First-principles data

Crystal; Symmetry; Case; measured; Method; Theoretical smallest direct gap [eV]
ZnGeBr6; #146; two-dimensional crystal, 1-layer-thick film; -; PBE+D3(BJ); 1.456
YIn2N3; #71; (010) surface, 7.2-Å-thick slab; -; PBE+rVV10L; 0.403
wurtzite InN; -; (10-10) surface, 12.4-Å-thick slab; bulk InN (P63mc): band gap = 0.7 eV (approximate); HSE06; 0.855
RhTaO4; I41md; (110) surface, 9.5 Å film; -; PBEsol; 0.482